Calculated properties

GGA-PBEsol run on Ge substituting for Rh at the Σ5 (310)[001] symmetric tilt grain boundary in CsCl-type RhAl, one solute atom per 0.84 nm² (remark: not checked against measurements) finished: E_seg at the most stable segregation site, relative to a substitutional site in bulk RhAl (negative if bound) = -2.08 eV